DFT results

Formula, Space group, Method, Result
Ba3In6Sn5, Pmmn, r2SCAN, mean Bader effective charge Q_B of Ba 1.27 e; mean Bader effective charge Q_B of In -0.15 e; mean Bader effective charge Q_B of Sn -0.59 e
Cs2MgI3Br, Immm, r2SCAN+rVV10, mean Bader effective charge Q_B of Cs 0.83 e; mean Bader effective charge Q_B of Mg 1.70 e; mean Bader effective charge Q_B of I -0.82 e; mean Bader effective charge Q_B of Br -0.88 e
MgPd7Te2, I4/mmm, r2SCAN, mean Bader effective charge Q_B of Mg 1.61 e; mean Bader effective charge Q_B of Pd -0.31 e; mean Bader effective charge Q_B of Te 0.28 e
ordered Hg0.75Cd0.25S, Pmn2_1, r2SCAN+rVV10, mean Bader effective charge Q_B of Hg 0.60 e; mean Bader effective charge Q_B of Cd 0.94 e; mean Bader effective charge Q_B of S -0.68 e
Ag2ZnSbS4, I-4, r2SCAN, mean Bader effective charge Q_B of Ag 0.44 e; mean Bader effective charge Q_B of Zn 0.96 e; mean Bader effective charge Q_B of Sb 1.35 e; mean Bader effective charge Q_B of S -0.80 e
MgAl2, Fd-3m, r2SCAN, mean Bader effective charge Q_B of Mg 1.53 e; mean Bader effective charge Q_B of Al -0.77 e
TiPd6Au, P4/mmm, r2SCAN, mean Bader effective charge Q_B of Ti 1.61 e; mean Bader effective charge Q_B of Pd -0.24 e; mean Bader effective charge Q_B of Au -0.20 e
Na3Mg2NpS6, C2/m, r2SCAN, mean Bader effective charge Q_B of Na 0.86 e; mean Bader effective charge Q_B of Mg 1.71 e; mean Bader effective charge Q_B of Np 2.07 e; mean Bader effective charge Q_B of S -1.35 e